Q: What does PBE+D3 give for nitratine (NaNO3) [R-3c] (+1.2% biaxial strain in the (0001) plane)?
A: The calculated minimum direct energy gap is 3.288 eV.